{"compound": "F6PbTh", "space_group": "P-6m2", "method": "DFT-HSE06", "formation energy [eV/atom]": -3.52}
{"compound": "AgGa3Se2Si", "space_group": "R3m", "method": "DFT-PBE", "computed band gap [eV]": 0.00}
{"compound": "SrRe4Si2", "space_group": "Cmmm", "system": "no spin", "method": "DFT-PBE", "volume [Å³/atom]": 17.8}
{"compound": "AsAuCa2", "space_group": "Fm-3m", "method": "DFT-PBE", "volume [Å³/atom]": 24.0}